DFT results

formula; case; method; remark; result
amorphous oxide with a metal composition of In:Ga:Zn = 2:1:3; "Zn atom (bonded to 4 O; to 6 O without the defect; 2.44 Å from the defect) at interstitial H (charge +1; as a hydroxyl; nearest metals Zn at 2.4 Å, Zn at 2.4 Å, In at 2.7 Å, In at 2.8 Å and In at 2.8 Å)"; HSE06 on r2SCAN geometries; "such values missed their lab check; a learned potential made the glass"; ⁶⁷Zn C_Q 23.0 MHz
amorphous oxide with a metal composition of In:Ga:Zn = 1:1:2; "Zn atom (bonded to 3 O; to 4 O without the defect; 1.98 Å from the defect) at an O vacancy (charge 0; the missing O was bonded to 1 Ga and 2 Zn; nearest metals Ga at 1.5 Å, Zn at 1.6 Å, Zn at 2.0 Å, Zn at 3.5 Å and Zn at 3.6 Å)"; HSE06 on r2SCAN geometries; "such values missed their lab check; a learned potential made the glass"; ⁶⁷Zn C_Q -19.4 MHz
amorphous InGaZnO4 (cooled at 3 K/ps); "Zn atom (bonded to 4 O; 1.80 Å from the defect) at an O vacancy (charge +2; the missing O was bonded to 1 In, 1 Ga and 2 Zn; nearest metals Zn at 1.8 Å, Zn at 1.8 Å, Ga at 2.7 Å, In at 3.0 Å and Zn at 3.0 Å)"; LAK on r2SCAN geometries; "such values missed their lab check; a learned potential made the glass; includes a lasting rearrangement of the glass"; ⁶⁷Zn C_Q 16.0 MHz
amorphous In-Zn oxide (In:Zn = 1:3); "Zn atom (with a share of the trapped electrons; neighbours O at 1.98, 2.04 and 2.07 Å; nearest metal Zn at 2.60 Å; 1.79 Å from the defect) at an O vacancy (charge 0; the missing O was bonded to 1 In and 3 Zn; nearest metals Zn at 1.8 Å, Zn at 1.8 Å, Zn at 1.8 Å, In at 2.2 Å and Zn at 3.1 Å)"; HSE06 on r2SCAN geometries; "such values missed their lab check; a learned potential made the glass; includes a lasting rearrangement of the glass; the sign means little, as η is near 1"; "⁶⁷Zn C_Q -12.0 MHz; EFG asymmetry parameter η 0.83"
amorphous oxide with a metal composition of In:Ga:Zn = 1:3:6; "Zn atom (bonded to 4 O; 2.81 Å from the defect) at interstitial H (charge -1; as a hydroxyl; nearest metals Ga at 2.3 Å, Zn at 2.4 Å, Zn at 2.7 Å, Zn at 2.8 Å and In at 3.0 Å)"; HSE06 on r2SCAN geometries; "such values missed their lab check; a learned potential made the glass; metals trap two of the electrons, and in HSE06 such forms are almost never as stable as charge +1"; ⁶⁷Zn C_Q -32.5 MHz
amorphous oxide with a metal composition of In:Ga:Zn = 2:1:1; "Zn atom (bonded to 4 O; to 5 O without the defect; 2.22 Å from the defect) at an O vacancy (charge 0; the missing O was bonded to 2 In, 1 Ga and 1 Zn; nearest metals Ga at 1.7 Å, In at 2.0 Å, In at 2.2 Å, Zn at 2.2 Å and Zn at 3.1 Å)"; HSE06 on r2SCAN geometries; "such values missed their lab check; a learned potential made the glass; it may ionize in a larger cell"; ⁶⁷Zn C_Q 19.6 MHz
amorphous oxide with a metal composition of In:Ga:Zn = 5:1:3; "Zn atom (bonded to 4 O; 3.56 Å from the defect) at interstitial H (charge +1; as a hydroxyl; nearest metals Ga at 2.4 Å, Zn at 2.5 Å, Zn at 2.6 Å, Zn at 3.1 Å and Ga at 3.2 Å)"; LAK on r2SCAN geometries; "such values missed their lab check; a learned potential made the glass; includes a lasting rearrangement of the glass"; ⁶⁷Zn C_Q 43.1 MHz
amorphous In-Zn oxide (In:Zn = 5:1); Zn atom (bonded to 5 O at 1.99 to 2.25 Å), defect-free, quenched sample 2; HSE06 on r2SCAN geometries; "such values missed their lab check; a learned potential made the glass"; ⁶⁷Zn C_Q 21.6 MHz
amorphous oxide with a metal composition of In:Ga:Zn = 3:1:2; "Zn atom (bonded to 5 O; 2.51 Å from the defect) at interstitial H (charge -1; as a hydroxyl; nearest metals Zn at 2.4 Å, Zn at 2.4 Å, Zn at 2.5 Å, In at 2.8 Å and In at 2.9 Å)"; r2SCAN; "such values missed their lab check; a learned potential made the glass; metals trap two of the electrons, and in HSE06 such forms are almost never as stable as charge +1"; "⁶⁷Zn C_Q 16.6 MHz; EFG asymmetry parameter η 0.88"
amorphous In-Ga-Zn oxide (In:Ga:Zn = 1:1:4); "Zn atom (bonded to 5 O; 3.84 Å from the defect) at an O vacancy (charge +2; the missing O was bonded to 1 Ga and 3 Zn; nearest metals Zn at 1.8 Å, Zn at 2.3 Å, Zn at 2.3 Å, Ga at 2.3 Å and Ga at 3.2 Å)"; r2SCAN; "such values missed their lab check; a learned potential made the glass; includes a lasting rearrangement of the glass"; "⁶⁷Zn C_Q 23.8 MHz; EFG asymmetry parameter η 0.84"
amorphous ternary oxide containing gallium and zinc in a mole ratio of 1 to 5; "Zn atom (bonded to 5 O; to 4 O without the defect; 2.55 Å from the defect) at interstitial H (charge -1; as a hydroxyl; nearest metals Zn at 2.2 Å, Ga at 2.3 Å, Zn at 2.5 Å, Zn at 2.6 Å and Zn at 2.7 Å)"; r2SCAN; "such values missed their lab check; a learned potential made the glass; metals trap two of the electrons, and in HSE06 such forms are almost never as stable as charge +1; includes a lasting rearrangement of the glass"; "⁶⁷Zn C_Q 22.8 MHz; EFG asymmetry parameter η 0.53"
amorphous oxide with a metal composition of In:Ga:Zn = 1:3:2; "Zn atom (bonded to 4 O; 3.63 Å from the defect) at interstitial H (charge -1; as a hydroxyl; nearest metals Zn at 2.4 Å, In at 2.7 Å, In at 2.8 Å, Ga at 2.8 Å and Ga at 3.0 Å)"; LAK on r2SCAN geometries; "such values missed their lab check; a learned potential made the glass; it may ionize in a larger cell; metals trap two of the electrons, and in HSE06 such forms are almost never as stable as charge +1"; ⁶⁷Zn C_Q 18.0 MHz
amorphous In-Zn oxide (In:Zn = 1:2); "Zn atom (bonded to 4 O; 3.45 Å from the defect) at an O vacancy holding two H (charge +2; as one H on metal and a hydroxyl; the missing O was bonded to 2 In and 2 Zn; nearest metals Zn at 1.9 Å, In at 2.0 Å, In at 2.3 Å, Zn at 3.0 Å and Zn at 3.5 Å)"; LAK on r2SCAN geometries; "such values missed their lab check; a learned potential made the glass"; ⁶⁷Zn C_Q -26.9 MHz
amorphous Ga-Zn oxide (Ga:Zn = 1:1); Zn atom (bonded to 5 O at 1.97 to 2.43 Å), defect-free, quenched sample 1; LAK on r2SCAN geometries; "such values missed their lab check; a learned potential made the glass"; ⁶⁷Zn C_Q -8.0 MHz